DFT results

With GW (G0W0@PBE), we obtain for SrAlS2F in P4/mmm a calculated minimum direct band gap of 2.452 eV.
With PBE0, we obtain for beta-BeO a calculated minimum direct band gap of 9.712 eV. In experiments on BeO (P63mc), the band gap is 10.5 eV (300 K, average over anisotropy).
With HSE06 hybrid DFT, we obtain for HfSnO4 in Cmmm (-0.5% biaxial strain in the (001) plane) a calculated minimum direct band gap of 4.135 eV.
Calculations on InGa3Te2Se2 in P3m1 (-2.4% biaxial strain in the (0001) plane) with HSE06@PBE yield a calculated minimum direct band gap of 1.407 eV.
With HSE06 hybrid DFT, we obtain for 4H-SiC in P63mc (+0.8% uniaxial strain along [1-100]) a calculated minimum direct band gap of 4.378 eV. Experimentally, unstrained SiC (3C, F-43m) has a smallest direct gap of 6.0 eV (298 K).
Calculations on K2SeO in P63mc with DFT-LDA yield a calculated minimum direct band gap of 0.804 eV.
Calculations on forsterite (Mg2SiO4) (at 4.5 GPa) with HSE06@PBE yield a calculated minimum direct band gap of 6.871 eV. In the lab, Mg2SiO4 (forsterite, Pnma) at ambient pressure shows a band gap of 8.7 eV (300 K, normal-incidence specular reflectance).
Calculations on In3GaSe4 in P3m1 (-2% uniaxial strain along [1-100]) with PBEsol+D3(BJ) yield a calculated minimum direct band gap of 0.391 eV.